Computed values

According to r2SCAN + one-dimensional multiphonon theory with HSE06 coupling, interstitial Ru in 4H-SiC [P63mc] (net spin 0 μB at charge 0 and 1 μB at charge -1) (remark: one charge is never the lowest (negative U); other routes probably dominate; such values missed their lab check badly, and real capture can be far faster) has a direct multiphonon-emission cross section for valence-band hole capture at 300 K, q = -1 of 7e-22 cm². At the HISS + one-dimensional multiphonon theory with HSE06 coupling level, the (H_i + F_N) complex in wurtzite gallium nitride (total magnetic moment 0 μB for q = +3 and 1 μB for q = +2) (remark: one charge is never the lowest (negative U); the pair isn't bound at some charges; one vibration describes it poorly; from an extrapolated curve; near or past the s-wave limit, so it only shows fast capture; such values missed their lab check badly, and real capture can be far faster) shows an electron trapping cross-section at 300 K, direct multiphonon mechanism, trap charge +3 before capture of 2.2e-11 cm².